Calculated properties

| compound | space group | system | functional | remark | result |
|---|---|---|---|---|---|
| aqueous half-reaction [Cu(NH3)4(H2O)]³⁺ + H2O + e⁻ ⇌ [Cu(NH3)4(H2O)2]²⁺ | - | - | ωB97M-V/SMD//B3LYP-D4 with no outer waters and a literature proton hydration energy | this method missed its lab check; the method's mean absolute error on like measurements is 0.49 V | standard half-cell reduction potential versus SHE 2.58 V |
| Hf0.5Zr0.5O2 (polar orthorhombic Pca2₁) doped with Mg on 3.12% of the cation sublattice and charge-balanced by vacancies on 1.56% of O sites | - | (001) thin film, in-plane biaxial strain +1%, one Zr16Hf15MgO63 quasirandom supercell, homogeneous ferroelectric switching along the polar/spacer layer-exchange path | r2SCAN+rVV10 | - | mean distance moved by the anions relative to the cations 0.528 Å; mean effective charge of an anion over its switching displacement -1.92 e |
| P-4m2 phase of Si3Ge with antimony substituted for 0.521% of its silicon atoms (1.9×10²⁰ dopants per cm³) | - | ordered alloy host, neutral dopants in a periodic supercell, site with 2 Si and 2 Ge neighbors, lattice fixed at undoped r2SCAN values, C_2v site, without spin-orbit coupling | DFT (r2SCAN) | the same calculation in HSE06 missed its lab check; another form is close in energy, and other methods may prefer it; the sampled k-points may miss some valleys | E_F − E_V 0.766 eV; electron optical mass 0.453 m₀; Drude plasma frequency 0.757 eV |
| O vacancy near the interface of nitrided SiO2 on 4H-SiC(11-20) | - | 0.6 Å deep in the a-SiO2 layer measured from interface 1, bonded to 2 Si | hybrid DFT (HSE06) | one site in one model; this method missed its lab check | (+2/0) charge transition level above the VBM of 4H-SiC 0.24 eV; ε(+2/0) relative to the conduction band minimum of 4H-SiC, measured downward 2.89 eV; +2/0 trap level above the valence band edge of amorphous SiO2 2.78 eV; thermodynamic transition level (+2/0), energy below the conduction band minimum of amorphous SiO2 4.69 eV |
| α-gallium mononitride | - | pair made of a manganese atom occupying a gallium lattice site and a lithium atom occupying a gallium lattice site, charge 0, spin 1, about Cs symmetry, nucleus: Ga with 4 N at 1.92 to 2.00 Å, 3.18 Å from the atom with the most spin, mean of 2 alike | r2SCAN on HSE06 geometries | - | C_Q(⁶⁹Ga) 24.4 MHz; site spin magnetisation (Voronoi-cell integration) 0.012 electrons |
| amorphous In-Ga mixed oxide with a molar In-to-Ga ratio of 1:1 | - | Ga atom (bonded to 5 O; to 6 O without the defect; 3.99 Å from the defect) at an O vacancy holding one H (charge -1; as H on metal; the missing O was bonded to 4 In; nearest metals In at 2.0 Å, In at 2.1 Å, In at 2.3 Å, In at 2.4 Å and In at 3.8 Å) | DFT (r2SCAN) | not checked against measurements; a learned potential made the glass; it may ionize in a larger cell; metals trap two of the electrons, and in HSE06 such forms are almost never as stable as charge +1; without the cell's charged background, about 0.2 eV higher per unit of positive charge; with the core hole its sign may differ | Ga 1s binding energy shift without final-state effects, relative to the Ga average in the defect-free film -0.22 eV; initial-state contribution to the Ga 1s binding energy shift, referenced to the same atom with no defect present -0.06 eV |
| water-induced Al–N bond scission in aqueous Al(OH)F(H2O)-NHAl(OH)2(H2O) (a molecular model of AlN) | - | hydrolysis in pure water, 3 additional explicit water molecules | LC-ωPBE-D3(BJ)/SMD//B3LYP-D4 | this method missed its lab check; includes the metal's uptake of water; the metal may hold too few waters; forms with a further bridge, which can be much lower, were left out | ΔG(separated reactants → reactant complex) at 25 °C -13.2 kJ mol⁻¹; ΔG‡ (Al–N cleavage, 25 °C, vs. separated reactants) 42.4 kJ mol⁻¹; ΔG(separated reactants → product complex) at 25 °C -61.6 kJ mol⁻¹ |
| Ti–O bond cleavage in the titanium silicate cluster model Ti(OSiH3)2(OH)–OSiH3 by aqueous H2O2 with the reagent's O–O bond left intact | - | 3 additional explicit water molecules, 1 M etchant, pathway in which the metal first binds the incoming group | ωB97M-V/SMD//B3LYP-D4 | this method missed its lab check; includes the metal's uptake of water; the metal may hold too few waters; forms with a further bridge, which can be much lower, were left out | relative electronic energy of the pre-reactive complex (separated reactants set to zero) -65.9 kJ mol⁻¹; ΔE‡_el (separated reactants → TS1, Ti-O bond formation) -50.7 kJ mol⁻¹; electronic energy of intermediate I1 (bond retained, non-aqua ligand newly attached to the metal) measured from the separated-reactant limit -48.1 kJ mol⁻¹; ΔE_elec of transition state TS2 (3-fold H transfer) vs. separated reactants -24.0 kJ mol⁻¹; electronic energy ΔE of intermediate 2 measured from the isolated reactants, with the bond retained and a new non-aqua ligand on the metal -76.2 kJ mol⁻¹; TS3 electronic energy relative to the sum of the isolated reactant energies (2-fold H transfer) -40.9 kJ mol⁻¹ |
| the reaction Al(CH3)2* + ZrCl4* → Al(CH3)2Cl* + ZrCl3* on Al-terminated D023-ZrAl3(110) | - | - | harmonic transition-state theory on RPBE//rev-vdW-DF2 | - | log10 of the forward reaction rate per site in s⁻¹ at unit coverages and 200 °C 2.6; log10 of the forward reaction rate per site in s⁻¹ at unit coverages and 300 °C 4.4; log10 of the forward reaction rate per site in s⁻¹ at unit coverages and 400 °C 5.6; log10 of the reverse rate constant in s⁻¹ at 300 °C, per site at unit coverages 7.7 |
| tetragonal (P42/nmc) ZrO2 with Er on 6.25% of the cation sites and compensating vacancies on 1.56% of the O sites | - | clamped to the polar phase's (001) plane at +2% biaxial strain, in its own lowest orientation, one quasi-random Zr30Er2O63 cell | DFT (LDA) | the same calculation in r2SCAN+rVV10 missed its lab check; the tetragonal cell is distorted, and is tetragonal only on average | total energy relative to the ferroelectric orthorhombic (Pca2_1) film 13.8 meV per formula unit |
| OH-terminated α-cristobalite SiO2(101) with 4.9 single Si-OH groups per nm² | - | band of the bend of OH bonded to Si and Y (one mode per cell) at the reacting site before the step Y-O-H* + HfCl4 → Y-O-HfCl3* + HCl (earlier: YCp3 binds at O-H and loses Cp as CpH, then H2O replaces the grafted group's Cp with OH, releasing CpH (twice)), 1.6 nm² surface cell | DFT-PBEsol | not checked against measurements; one OH had gained or lost an atom beforehand, which the equation doesn't show | integrated IR absorption intensity per cell, polarised along the surface normal 51 km/mol |
| HfZrO4 | Pc | C on O's site, on the O site with 2 Hf + 2 Zr neighbours at a mean 2.19 Å, net spin 0 μB at charge +2 and 1 μB at charge +1, in a metastable form at charge +1 | HISS | it has rearranged away from the named sites; one charge is never the lowest (negative U); this method missed its lab check | trap level E_t − E_v (2+/+) 5.07 eV; trap depth E_c − E_t (2+/+) 1.42 eV |
| the gas-phase dissociation AsCl2(OiPr)⁻ → AsCl2 + OiPr⁻ | - | - | ωB97M-V//ωB97X-D3(BJ) | not checked against measurements | dissociation energy at 0 K 2.86 eV |
| ligand exchange [TiO(OH)4]²⁻ + C2H6O2 → [TiO(C2H4O2)(OH)2]²⁻ + 2 H2O in water | - | ligand, in any protonation state: ethylene glycol | LC-ωPBE-D3(BJ)/SMD//B3LYP-D4 with no outer waters | not checked against measurements, and ωB97M-V/SMD's mean absolute error on binding constants is 9.3 log units | log_10 K (25 °C) 2.6 |
| gas-phase reaction Hf(CH3)2Cp2 + SiCl(OSiH3)3 → Hf(CH3)2CpCl + Si(OSiH3)3(cyclo[CHCHCHCHCH]) | - | second reactant: a molecular model of a chloride; surface modeled: silica | PBE0-D3(BJ)//ωB97X-D3(BJ) | not checked against measurements | ΔH_TS (298 K, singlet, step 1 of 2, vs. separated reactants) 141.3 kJ mol⁻¹ |
| hydroxylated α-Al2O3(0001), with 15.3 bridging OH per nm² | - | reaction O-H* + NbF5 → O-NbF4* + HF (first ligand exchange), 1.37 nm² cell | HSE06-D3(BJ)//r2SCAN+rVV10 | r2SCAN+rVV10 missed its lab check on barriers; other bonds change too | intrinsic activation energy (adsorbed state to transition state) 0.78 eV |
| aqueous ligand substitution ([Au(C2H3O2)(H2O)] + C2H3O2⁻ = [Au(C2H3O2)2]⁻ + H2O) | - | ligand, in any protonation state: acetate | r2SCAN-D4/SMD//B3LYP-D4 with no outer waters | the same calculation in ωB97M-V/SMD missed its lab check; the method's mean absolute error on like measurements is 10.1 log units | decadic logarithm of the complexation constant at 25 °C 8.7 |
| bare Al(111) | - | band of the Mo-F stretch of F bonded to Mo (mixed with the Al-F stretch of F bonded to Al and Mo; one mode per cell) at the reacting site after the step MoF6 → MoF5* + F*, 1.1 nm² cell | rev-vdW-DF2 | such values missed their lab check in r2SCAN+rVV10; the product may have lower forms | harmonic frequency ω 611 1/cm |
| α-quartz germanium(IV) oxide | - | sulfur atom occupying an oxygen lattice site, charge +1, spin 1/2, about C1 symmetry, nucleus: Ge with 3 O at 1.72 Å and 1 S at 2.26 Å, 2.26 Å from the atom with the most spin, mean of 2 alike | DD-PBE0 on HSE06 geometries | a lower, rearranged state exists | e²qQ/h of ⁷³Ge -52.3 MHz; site spin magnetisation (Voronoi-cell integration) -0.003 electrons |
| gaseous CoCp(C4H6) | - | name: (butadiene)(cyclopentadienyl)cobalt | binary-encounter-Bethe (BEB) theory on G0W0 levels//ωB97X-D3(BJ) | not checked against measurements | Maxwellian electron-impact ionization rate coefficient at T_e = 2 eV 1.2e-15 m³/s; Maxwellian electron-impact ionization rate coefficient at T_e = 3 eV 7.5e-15 m³/s; Maxwellian electron-impact ionization rate coefficient at T_e = 5 eV 4e-14 m³/s; Maxwellian electron-impact ionization rate coefficient at T_e = 10 eV 1.9e-13 m³/s |
| Al-Hf compound Al3Hf | I4/mmm | free-standing [100] nanowire (d = 0.81 nm), D0₂₂ phase, 12 atoms per 1D cell, Al9Hf3, 300 K, j ∥ wire axis | PBEsol + non-self-consistent spin-orbit coupling on rescaled r2SCAN geometries | not checked against measurements; functionals differ widely on its moments | ballistic conductance for a Fermi level shift of -0.2 eV 3.84 G₀; ballistic conductance for a Fermi level shift of -0.1 eV 4.00 G₀; ballistic conductance for a Fermi level shift of +0.1 eV 3.41 G₀; ballistic conductance for a Fermi level shift of +0.2 eV 3.79 G₀ |
| the gas-phase ion-pair formation e⁻ + Pt(OH)(acac) → Pt(OH)⁺ + acac⁻ + e⁻ | - | acac: acetylacetonato | PBE0-D3(BJ)//ωB97X-D3(BJ) | not checked against measurements | thermochemical reaction threshold ΔE(0 K) 9.93 eV |
| arsenic-doped CdTe (F-43m) with a dopant concentration of 9.0×10²⁰ atoms/cm³ (6.25% of the tellurium replaced) | - | periodic dopant array, charge state q = 0, cell fixed to the undoped r2SCAN+rVV10 lattice, no SOC | TASK on r2SCAN geometries | the same calculation in HSE06 missed its lab check | Moss–Burstein shift from rigid-band doping of the pure host to the same hole concentration 0.362 eV; optical effective mass of the undoped host at the same hole concentration in the rigid-band approximation 0.640 m₀; unscreened Drude plasma frequency of the pure host with equivalent rigid-band hole doping 1.39 eV |
| amorphous In-Zn mixed oxide with a molar In-to-Zn ratio of 2:1 | - | In atom (bonded to 5 O; 2.58 Å from the defect) at two interstitial H from a split H2 (charge 0; as one H on metal and a hydroxyl; the metals nearest to either H are Zn at 1.6 Å, Zn at 1.7 Å, In at 2.6 Å, Zn at 2.6 Å and In at 2.6 Å) | LAK on r2SCAN geometries | such values missed their lab check, which had only other elements; a learned potential made the glass | quadrupole coupling constant C_Q of ¹¹⁵In -366 MHz |
| amorphous AlF3 model | - | ligand transfer F* + Hacac → acac* + HF, which hands acac to a top Al atom (originally bonded to 5 F), 1.39 nm² supercell | r2SCAN+rVV10 | this method missed its lab check on barriers; a higher saddle may lie on the way; a lower path may exist; one site of one small amorphous model; the barrier may be largely the molecule's release from another site | barrier height measured from the adsorbed state 1.68 eV; transition state energy with respect to the separated reactants -0.54 eV; transition-state energy relative to the adsorbed products 0.55 eV |
| wurtzite zinc monoxide | - | iridium atom occupying a zinc lattice site, lowest-energy configuration for each charge state | DFT (r2SCAN) | one charge would lose its carrier to a band; not checked against measurements | trap level E_t − E_v (3+/2+) -0.09 eV; pressure coefficient of the (+3/+2) transition level relative to the valence band maximum -37 meV/GPa; shift per unit pressure of the (+3/+2) trap depth measured from the conduction band edge, E_C − E_T 48 meV/GPa |
| c-boron nitride | - | chromium atom occupying a boron lattice site, charge 0, spin 3/2, about C2v symmetry, nucleus: Cr with 4 N at 1.81 to 1.82 Å, part of the defect and with the most spin | DD-PBE0 on HSE06 geometries | - | site spin magnetisation (Voronoi-cell integration) 2.641 electrons |
| I-adsorbed InP(110) (θ = 5.4 I/nm², initially adsorbate-free surface) | - | 1.47 nm² supercell | r2SCAN+rVV10 | a rebuilt layer, which a real surface needn't reach | mean net atomic charge (Bader) before modification, surface In that gains 1 added I neighbours 0.90 e; mean net atomic charge (Bader) after modification, surface In with 1 added I neighbours 0.97 e; mean interatomic distance, prior to modification, along the In–P back bonds that stay intact, for surface In binding 1 added I 2.538 Å; mean bond distance from surface In carrying 1 added I to its back-bonded P neighbors, intact bonds, after modification 2.550 Å |
| formation of RhH(CH2CHCH2)(PH2)(CO)2 from Rh(CH2CHCH2)(CO)2 and PH3 by gas-phase oxidative addition | - | - | ωB97M-V//ωB97X-D3(BJ) | this method missed its lab check on activation energies; part of the path wasn't followed, so the barrier may be higher | enthalpy of activation at 298 K measured from the separated reactants along the singlet path 39.0 kJ mol⁻¹ |
| fluorinated monoclinic HfO2(001) surface with 7.6 bridging F atoms per nm² | - | C atom (bonded to H, O and 2 C) of intact adsorbed iPrOH, coverage = 0.95/nm2 | PBEsol ΔSCF on r2SCAN+rVV10 geometries | not checked against measurements; one of several forms of this termination; the surface is metastable, as it has a lower form | core-level C 1s binding-energy shift relative to C bonded to H, O and 2 C in gaseous iPrOH 0.05 eV |
| Al(CH3) adsorbed on Rh(100) | - | supercell area of 1.16 nm² | rev-vdW-DF2 | not checked against measurements; lies above a mixture of thinner and denser layers in rev-vdW-DF2 | integral formation energy per adsorbate at 3.4 nm⁻², Al(s)/CH4(g)/H2(g) references -1.87 eV; integral formation energy per adsorbate at 5.2 nm⁻², Al(s)/CH4(g)/H2(g) references -1.90 eV |
| pristine p(2×2)-reconstructed Ge(100) with buckled dimers | - | surface Ge atom (bonded to 3 Ge, and to Al of the adsorbate; 0.3 Å below the adsorbate-free surface's top heavy atom) beside intact adsorbed AlCl3, coverage = 0.78/nm2 | PBEsol ΔSCF on r2SCAN+rVV10 geometries | its lab check passed, but had no case like this; a 3p hole stands in for the 3d one | Ge 3d5/2 core ionization energy (relative to the vacuum level of the surface with no adsorbate, calibrated using one experimental peak) 33.64 eV; Ge 3d5/2 relative binding energy (substrate line set to zero) -0.18 eV |